{"formula": "Hf₃Co₈Ga(01-12) surface", "sg": "R3m, rhombohedral", "xc": "r2SCAN", "remark": "on the HfGa side of (01−12), O next to Hf, H to Co and Hf", "DFT-r2SCAN reaction barrier for H₂O dissociation from the adsorbed molecular precursor [eV]": 0.25, "r²SCAN transition state energy for dissociative chemisorption of H₂O [eV]": -0.884, "DFT-r2SCAN energy of side-by-side H₂O dissociation products [eV]": -2.85}
{"formula": "Ag₃BiTe₄", "sg": "P-1, triclinic", "case": "neutral V_{Ag} center, Ag-rich", "xc": "r²SCAN+rVV10", "energy of formation [eV]": 0.2}
{"formula": "MnIn8(PF6)7F6", "sg": "P1", "xc": "r2SCAN", "bulk modulus B [GPa]": 14}
{"formula": "CuGe₅₃", "sg": "F-43m, cubic", "xc": "r2SCAN", "formation energy per atom [eV atom⁻¹]": 0.0}